| formula | case | theory | remark | result |
|---|---|---|---|---|
| non-crystalline In-Zn oxide of metal composition In:Zn = 2:1 | O atom (bonded to 3 In and 1 Zn; 2.69 Å from the defect) at an O vacancy with one H 2.8 Å away (charge -1; as H on metal; the missing O was bonded to 3 In; the metals nearest to the vacant site are In at 1.4 Å, Zn at 2.0 Å, Zn at 2.4 Å, In at 2.5 Å and Zn at 3.2 Å) | HSE06 on r2SCAN geometries | such values missed their lab check; a learned potential made the glass; the structure isn't a minimum in HSE06; it may ionize in a larger cell; metals trap two of the electrons, and in HSE06 such forms are almost never as stable as charge +1; the sign means little, as η is near 1 | quadrupole coupling C_Q of ¹⁷O -3.19 MHz |
| a-In–Ga–Zn–O with cation ratio In:Ga:Zn = 1:4:1 | O atom (bonded to 3 Ga; 2.83 Å from the defect) at an O vacancy holding one H (charge +1; as H on metal; the missing O was bonded to 2 Ga and 1 Zn; nearest metals Zn at 1.6 Å, Ga at 1.7 Å, Ga at 3.1 Å, Ga at 3.1 Å and Ga at 3.3 Å) | LAK on r2SCAN geometries | such values missed their lab check; a learned potential made the glass | quadrupole coupling C_Q of ¹⁷O 6.15 MHz |
| non-crystalline In-Zn oxide of metal composition In:Zn = 1:2 | O atom (bonded to 2 In and 2 Zn; 2.72 Å from the defect) at interstitial H (charge -1; as H on metal; nearest metals In at 1.9 Å, Zn at 2.0 Å, In at 2.2 Å, In at 3.2 Å and In at 3.2 Å) | HSE06 on r2SCAN geometries | such values missed their lab check; a learned potential made the glass; usually not the lowest form at this charge | quadrupole coupling C_Q of ¹⁷O 2.95 MHz |
| a-In–Ga–Zn–O with cation ratio In:Ga:Zn = 1:1:4 | O atom (bonded to 1 Ga and 3 Zn; 3.28 Å from the defect) at interstitial H (charge -1; as H on metal; nearest metals Zn at 1.7 Å, In at 2.0 Å, Zn at 2.8 Å, In at 3.3 Å and Zn at 3.4 Å) | DFT (r2SCAN) | such values missed their lab check; a learned potential made the glass; usually not the lowest form at this charge | quadrupole coupling C_Q of ¹⁷O -2.66 MHz; field-gradient asymmetry η 0.88 |
| amorphous Ga-Zn oxide (Ga:Zn = 1:5) | O atom (bonded to 1 Ga and 3 Zn; 2.14 Å from the defect) at interstitial H (charge -1; as a hydroxyl; nearest metals Zn at 2.4 Å, Zn at 2.4 Å, Zn at 2.5 Å, Ga at 2.6 Å and Zn at 2.8 Å) | DFT (r2SCAN) | such values missed their lab check; a learned potential made the glass; metals trap two of the electrons, and in HSE06 such forms are almost never as stable as charge +1 | quadrupole coupling C_Q of ¹⁷O 2.58 MHz; field-gradient asymmetry η 0.27 |
| a-In–Ga–Zn–O with cation ratio In:Ga:Zn = 4:1:1 | O atom (bonded to 1 In and 2 Ga; 2.76 Å from the defect) at an O vacancy holding one H (charge +1; as H on metal; the missing O was bonded to 2 In and 1 Ga; nearest metals Ga at 1.7 Å, In at 2.4 Å, In at 2.6 Å, In at 3.3 Å and In at 3.6 Å) | HSE06 on r2SCAN geometries | such values missed their lab check; a learned potential made the glass | quadrupole coupling C_Q of ¹⁷O 4.77 MHz |
| non-crystalline In-Ga oxide of metal composition In:Ga = 2:1 | O atom (bonded to 3 In; 3.99 Å from the defect) at interstitial H (charge -1; as a hydroxyl; nearest metals Ga at 2.4 Å, In at 2.7 Å, In at 2.8 Å, Ga at 2.8 Å and In at 3.0 Å) | DFT (r2SCAN) | such values missed their lab check; a learned potential made the glass; it may ionize in a larger cell; metals trap two of the electrons, and in HSE06 such forms are almost never as stable as charge +1 | quadrupole coupling C_Q of ¹⁷O -3.44 MHz; field-gradient asymmetry η 0.84 |
| InGaZnO4 in the amorphous state | O atom (bonded to 1 In, 2 Ga and 1 Zn; to 2 Ga and 1 Zn without the defect; 2.47 Å from the defect) at an O vacancy with one H 2.2 Å away (charge -1; as H on metal; the missing O was bonded to 1 Ga and 2 Zn; the metals nearest to the vacant site are Zn at 1.6 Å, Ga at 1.7 Å, Zn at 1.7 Å, Zn at 2.7 Å and Zn at 3.3 Å) | DFT (r2SCAN) | such values missed their lab check; a learned potential made the glass; it may ionize in a larger cell; metals trap two of the electrons, and in HSE06 such forms are almost never as stable as charge +1 | quadrupole coupling C_Q of ¹⁷O 4.38 MHz; field-gradient asymmetry η 0.58 |